| Compound | Symmetry | Theory | Result |
|---|---|---|---|
| Hg3NbF6 | P-31m | r²SCAN+rVV10 | interband imaginary permittivity ε″ at 3 eV 0.32; interband imaginary permittivity ε″ at 5 eV 0.53 |
| orthorhombic Ta5Al2Sn | Fmmm | r2SCAN | interband imaginary permittivity ε″ at 0.5 eV 67; interband imaginary permittivity ε″ at 0.75 eV 33; interband imaginary permittivity ε″ at 1 eV 29; interband imaginary permittivity ε″ at 1.25 eV 29; interband imaginary permittivity ε″ at 1.5 eV 25; interband imaginary permittivity ε″ at 2 eV 22 |